Calculated properties

At the r2SCAN+SOC level, α-ThSi2 shows a N(E) within ~0.2 eV of EF of 0.648 states/eV per atom.
According to PW91, the (001) facet of SnC (tin carbide) in Pnnm, #58 (5.3 Å slab) has a N(E) within ~0.2 eV of EF of 0.478 states/eV per atom.
According to PBEsol, the (001) facet of VSi2 (vanadium silicide) in Fddd, #70 (10.4 Å slab) has a N(E) within ~0.2 eV of EF of 0.776 states/eV per atom.
At the PBE level, Hf2ZrC3 (hafnium zirconium carbide) in Immm, #71 shows a N(E) within ~0.2 eV of EF of 0.143 states/eV per atom.
According to rev-vdW-DF2, a 2D slab of WMoTe4 (tungsten molybdenum telluride) in Pmn21, #31 (layer number N = 1) has a N(E) within ~0.2 eV of EF of 0.165 states/eV per atom.
According to LDA, the (010) surface of CoWP in Pnma (5.6 Å film) has a N(E) within ~0.2 eV of EF of 0.961 states/eV per atom.
According to PBEsol, the (001) facet of B20 RhGe (4.8 Å slab) (remark: doubtful) has a N(E) within ~0.2 eV of EF of 0.339 states/eV per atom.
At the PBEsol level, the (100) facet of Ti-Nb-Cu compound TiNbCu2 in P2/m, #10 (4.8 Å slab) shows a N(E) within ~0.2 eV of EF of 1.369 states/eV per atom.
According to PBE+SOC, a (110)-oriented slab of Mg-Rh compound MgRh (around 11 angstroms thick, outermost rhodium swapped out for gold) has a N(E) within ~0.2 eV of EF of 0.421 states/eV per atom.
According to optB88-vdW, a (111) film of CoSi2 (about 9 Å thick, with V for the outermost Si) has a N(E) within ~0.2 eV of EF of 0.474 states/eV per atom.
According to PBE, the (10-10) facet of NiAs-type CrSb in P63/mmc, #194 (7.0 Å slab) has a N(E) within ~0.2 eV of EF of 0.446 states/eV per atom and a maximum site-projected spin moment of 3.012 μB.
According to RPBE, the (11-20) surface of HfGa in P-6m2 (10.9 Å film) has a N(E) within ~0.2 eV of EF of 0.790 states/eV per atom.